{"formula": "hexagonal CaC6", "sg": "P63/mmc", "xc": "MGGAC", "D(E) averaged from about 0.4 eV below to about 0.4 eV above EF [states/eV per atom]": 0.196}
{"formula": "orthorhombic Cu3SbS4", "sg": "Pmn21", "case": "tin atom occupying a copper lattice site (SnCu) (site 2 of 2), 1 out of 12", "xc": "r²SCAN+SOC", "D(E) averaged from about 0.4 eV below to about 0.4 eV above EF [states/eV per atom]": 0.392}
{"formula": "tetragonal PtGaSi", "sg": "P4/nmm", "case": "neutral antisite platinum on the silicon sublattice (PtSi), 24-site supercell", "xc": "r2SCAN meta-GGA", "D(E) averaged from about 0.4 eV below to about 0.4 eV above EF [states/eV per atom]": 0.347}
{"formula": "tetragonal Ag12Zn3Sn", "sg": "P4/mmm", "case": "neutral argon in an interstitial position (Ar_{i}), 32-site supercell", "xc": "DFT (PBEsol)", "D(E) averaged from about 0.4 eV below to about 0.4 eV above EF [states/eV per atom]": 0.276}
{"formula": "TaCoAl2", "sg": "P4/mmm", "case": "neutral Co vacancy, 32-atom cell", "xc": "r2SCAN meta-GGA", "D(E) averaged from about 0.4 eV below to about 0.4 eV above EF [states/eV per atom]": 0.389}
{"formula": "orthorhombic CoRh3Cu4Al8", "sg": "Imm2", "xc": "HSE06 hybrid DFT", "D(E) averaged from about 0.4 eV below to about 0.4 eV above EF [states/eV per atom]": 0.080}
{"formula": "triclinic Zr2WTiTe8", "sg": "P-1", "case": "scandium atom occupying a zirconium lattice site (ScZr), 1 out of 6", "xc": "rVV10", "D(E) averaged from about 0.4 eV below to about 0.4 eV above EF [states/eV per atom]": 0.564}
{"formula": "monoclinic HfV5", "sg": "P2/m", "xc": "WC", "D(E) averaged from about 0.4 eV below to about 0.4 eV above EF [states/eV per atom]": 1.581}